CsTl2IF2 (space group P21/m) was studied in r2SCAN+rVV10, where its electron density of states mass equals 2.4 m_e, its effective density of conduction states at 300 K equals 9.2e+19 per cm³, its distance to the next conduction band equals 0.00 eV, its hole mass equals 1.6 m_e, its hole density of states mass equals 1.9 m_e and its effective density of valence states at 300 K equals 6.7e+19 per cm³.
TlTiSbO4 (space group P21/m) was studied in r2SCAN+rVV10, where its electron density of states mass equals 5.8 m_e, its effective density of conduction states at 300 K equals 3.5e+20 per cm³, its distance to the next conduction band equals 0.00 eV, its hole mass equals 2.7 m_e, its hole density of states mass equals 4.9 m_e and its effective density of valence states at 300 K equals 2.7e+20 per cm³.
K3BAs2 (space group C2/c) was studied in r2SCAN+rVV10, where its electron density of states mass equals 1.6 m_e, its effective density of conduction states at 300 K equals 5e+19 per cm³, its distance to the next conduction band equals 0.37 eV, its hole mass equals 1.3 m_e, its hole density of states mass equals 1.4 m_e and its effective density of valence states at 300 K equals 4.3e+19 per cm³.
Within r2SCAN meta-GGA, Na2GeOSe2 (space group Cmc21) is found to have an electron density of states mass of 0.36 m_e, an effective density of conduction states at 300 K of 5.5e+18 per cm³, a distance to the next conduction band of 1.71 eV, a hole mass of 1.5 m_e, a hole density of states mass of 1.4 m_e and an effective density of valence states at 300 K of 4.3e+19 per cm³.
Sr5Si2N6 (space group C2/m) was studied in r2SCAN meta-GGA, where its electron density of states mass equals 0.46 m_e, its effective density of conduction states at 300 K equals 7.8e+18 per cm³, its distance to the next conduction band equals 0.56 eV, its hole mass equals 2.2 m_e, its hole density of states mass equals 3.3 m_e and its effective density of valence states at 300 K equals 1.5e+20 per cm³.
GaNbO4 (space group I41md) was studied in r2SCAN meta-GGA, where its electron density of states mass equals 1.3 m_e, its effective density of conduction states at 300 K equals 3.9e+19 per cm³, its distance to the next conduction band equals 0.69 eV, its hole mass equals 1.9 m_e, its hole density of states mass equals 1.9 m_e and its effective density of valence states at 300 K equals 6.5e+19 per cm³.
AgCoScF6 (space group P-31c) was studied in r2SCAN+U, where its electron density of states mass equals 0.48 m_e, its effective density of conduction states at 300 K equals 8.3e+18 per cm³, its distance to the next conduction band of its spin equals 1.04 eV, its distance to the conduction bottom of the other spin equals 0.12 eV, its hole mass equals 9.7 m_e and its hole density of states mass equals 11 m_e.
Within r2SCAN+rVV10, C14H18O2 (space group P-1) is found to have an electron density of states mass of 11 m_e, an effective density of conduction states at 300 K of 9e+20 per cm³, a distance to the next conduction band of 0.00 eV, a hole mass of 5.1 m_e, a hole density of states mass of 5.0 m_e and an effective density of valence states at 300 K of 2.8e+20 per cm³.
Within r2SCAN+U, TlSrMoF6 (space group P-31c) is found to have an electron density of states mass of 0.55 m_e, an effective density of conduction states at 300 K of 1e+19 per cm³, a distance to the next conduction band of its spin of 0.56 eV, a distance to the conduction bottom of the other spin of 0.08 eV, a hole mass of 5.1 m_e and a hole density of states mass of 3.9 m_e.
Within r2SCAN+rVV10, Cs3Sc3PaSe8 (space group R-3m) is found to have an electron density of states mass of 0.66 m_e, an effective density of conduction states at 300 K of 1.3e+19 per cm³, a distance to the next conduction band of its spin of 0.15 eV, a hole density of states mass of 15 m_e, an effective density of valence states at 300 K of 1.4e+21 per cm³ and a distance to the next valence band of its spin of 1.56 eV.
rubidium carbonate (space group P21/c) was studied in r2SCAN meta-GGA, where its electron density of states mass equals 0.57 m_e, its effective density of conduction states at 300 K equals 1.1e+19 per cm³, its distance to the next conduction band equals 1.06 eV, its hole mass equals 14 m_e, its hole density of states mass equals 16 m_e and its effective density of valence states at 300 K equals 1.6e+21 per cm³.
Within r2SCAN+U+rVV10, K2VBr4F2 (space group I4/mmm) is found to have an electron density of states mass of 11 m_e, an effective density of conduction states at 300 K of 9.7e+20 per cm³, a distance to the next conduction band of its spin of 0.00 eV, a hole mass of 1.1 m_e, a hole density of states mass of 1.6 m_e and an effective density of valence states at 300 K of 5e+19 per cm³.
Within r2SCAN+rVV10, P2Te2S9 (space group Cc) is found to have an electron density of states mass of 3.4 m_e, an effective density of conduction states at 300 K of 1.5e+20 per cm³, a distance to the next conduction band of 0.03 eV, a hole mass of 2.6 m_e, a hole density of states mass of 4.7 m_e and an effective density of valence states at 300 K of 2.6e+20 per cm³.
C3H7NO5 (space group P21/c) was studied in r2SCAN+rVV10, where its electron density of states mass equals 5.7 m_e, its effective density of conduction states at 300 K equals 3.4e+20 per cm³, its distance to the next conduction band equals 0.00 eV, its hole mass equals 7.5 m_e, its hole density of states mass equals 13 m_e and its effective density of valence states at 300 K equals 1.2e+21 per cm³.
Within r2SCAN+U, NaLi2UCl6 (space group R3) is found to have an electron density of states mass of 19 m_e, an effective density of conduction states at 300 K of 2.2e+21 per cm³, a distance to the next conduction band of its spin of 0.00 eV, a distance to the conduction bottom of the other spin of 0.59 eV, a hole density of states mass of 34 m_e and an effective density of valence states at 300 K of 5e+21 per cm³.
CaTi(BO3)2 (space group R-3) was studied in r2SCAN meta-GGA, where its electron density of states mass equals 14 m_e, its effective density of conduction states at 300 K equals 1.3e+21 per cm³, its distance to the next conduction band equals 0.01 eV, its hole mass equals 2.1 m_e, its hole density of states mass equals 4.7 m_e and its effective density of valence states at 300 K equals 2.6e+20 per cm³.
Within r2SCAN+rVV10, C2H6N2O (space group P21/c) is found to have an electron density of states mass of 1.0 m_e, an effective density of conduction states at 300 K of 2.5e+19 per cm³, a distance to the next conduction band of 0.19 eV, a hole mass of 4.4 m_e, a hole density of states mass of 5.3 m_e and an effective density of valence states at 300 K of 3e+20 per cm³.
Within r2SCAN+rVV10, Cs2Pd3S4 (space group P63/mmc) is found to have an electron density of states mass of 5.4 m_e, an effective density of conduction states at 300 K of 3.1e+20 per cm³, a distance to the next conduction band of 0.03 eV, a hole mass of 11 m_e, a hole density of states mass of 15 m_e and an effective density of valence states at 300 K of 1.5e+21 per cm³.
BaMo2O4(PO4)2 (space group P21/c) was studied in r2SCAN meta-GGA, where its electron density of states mass equals 14 m_e, its effective density of conduction states at 300 K equals 1.2e+21 per cm³, its distance to the next conduction band equals 0.00 eV, its hole mass equals 9.6 m_e, its hole density of states mass equals 14 m_e and its effective density of valence states at 300 K equals 1.3e+21 per cm³.
AgPH2Se4 (space group P1) was studied in r2SCAN meta-GGA, where its electron density of states mass equals 2.2 m_e, its effective density of conduction states at 300 K equals 8.4e+19 per cm³, its distance to the next conduction band equals 1.03 eV, its hole mass equals 1.7 m_e, its hole density of states mass equals 2.6 m_e and its effective density of valence states at 300 K equals 1.1e+20 per cm³.
Within r2SCAN+rVV10, C11H15N3O6S (space group P21) is found to have an electron density of states mass of 9.8 m_e, an effective density of conduction states at 300 K of 7.7e+20 per cm³, a distance to the next conduction band of 0.00 eV, a hole mass of 10 m_e, a hole density of states mass of 6.5 m_e and an effective density of valence states at 300 K of 4.1e+20 per cm³.
Within r2SCAN+rVV10, Cs8Br3Cl4F (space group C2/m) is found to have an electron density of states mass of 0.40 m_e, an effective density of conduction states at 300 K of 6.4e+18 per cm³, a distance to the next conduction band of 0.31 eV, a hole mass of 30 m_e, a hole density of states mass of 13 m_e and an effective density of valence states at 300 K of 1.1e+21 per cm³.
Within r2SCAN meta-GGA, Rb2AgEuF6 (space group P-1) is found to have an electron density of states mass of 7.8 m_e, an effective density of conduction states at 300 K of 5.5e+20 per cm³, a distance to the next conduction band of its spin of 3.10 eV, a distance to the conduction bottom of the other spin of 3.22 eV, a hole mass of 2.5 m_e and a hole density of states mass of 4.3 m_e.
PdC10N2H8Br2Cl2 (space group P-1) was studied in r2SCAN+rVV10, where its electron density of states mass equals 17 m_e, its effective density of conduction states at 300 K equals 1.8e+21 per cm³, its distance to the next conduction band equals 0.21 eV, its hole density of states mass equals 22 m_e, its effective density of valence states at 300 K equals 2.6e+21 per cm³ and its distance to the next valence band equals 0.11 eV.
Within r2SCAN meta-GGA, La8Cu7O19 (space group C2/c) is found to have an electron density of states mass of 4.1 m_e, an effective density of conduction states at 300 K of 2.1e+20 per cm³, a distance to the next conduction band of its spin of 0.00 eV, a hole mass of 3.7 m_e, a hole density of states mass of 4.2 m_e and an effective density of valence states at 300 K of 2.1e+20 per cm³.
MgCdSeS (space group R3m) was studied in r2SCAN+rVV10, where its electron density of states mass equals 0.18 m_e, its effective density of conduction states at 300 K equals 1.9e+18 per cm³, its distance to the next conduction band equals 1.91 eV, its hole mass equals 0.85 m_e, its hole density of states mass equals 2.2 m_e and its effective density of valence states at 300 K equals 8e+19 per cm³.
Within r2SCAN+rVV10, Cs2RbTl3Br6 (space group C2/m) is found to have an electron density of states mass of 0.48 m_e, an effective density of conduction states at 300 K of 8.2e+18 per cm³, a distance to the next conduction band of 0.56 eV, a hole mass of 3.0 m_e, a hole density of states mass of 6.6 m_e and an effective density of valence states at 300 K of 4.2e+20 per cm³.
Bi3InTa4O16 (space group P1) was studied in r2SCAN meta-GGA, where its electron density of states mass equals 2.8 m_e, its effective density of conduction states at 300 K equals 1.2e+20 per cm³, its distance to the next conduction band equals 0.13 eV, its hole mass equals 2.8 m_e, its hole density of states mass equals 4.4 m_e and its effective density of valence states at 300 K equals 2.3e+20 per cm³.
Within r2SCAN meta-GGA, CsRbC2 (space group Pnma) is found to have an electron density of states mass of 3.0 m_e, an effective density of conduction states at 300 K of 1.3e+20 per cm³, a distance to the next conduction band of 0.00 eV, a hole mass of 3.7 m_e, a hole density of states mass of 8.4 m_e and an effective density of valence states at 300 K of 6.1e+20 per cm³.
Within r2SCAN meta-GGA, RbY(SeO4)2 (space group P-3m1) is found to have an electron density of states mass of 0.60 m_e, an effective density of conduction states at 300 K of 1.2e+19 per cm³, a distance to the next conduction band of 1.13 eV, a hole mass of 16 m_e, a hole density of states mass of 21 m_e and an effective density of valence states at 300 K of 2.5e+21 per cm³.
Within r2SCAN meta-GGA, KAlTiO4 (space group P31c) is found to have an electron density of states mass of 0.87 m_e, an effective density of conduction states at 300 K of 2e+19 per cm³, a distance to the next conduction band of 0.16 eV, a hole mass of 3.0 m_e, a hole density of states mass of 6.6 m_e and an effective density of valence states at 300 K of 4.2e+20 per cm³.
Within r2SCAN+rVV10, Cs7Fe4S8 (space group Cc) is found to have an electron density of states mass of 13 m_e, an effective density of conduction states at 300 K of 1.1e+21 per cm³, a distance to the next conduction band of its spin of 0.00 eV, a distance to the conduction bottom of the other spin of 0.51 eV, a hole density of states mass of 13 m_e and an effective density of valence states at 300 K of 1.2e+21 per cm³.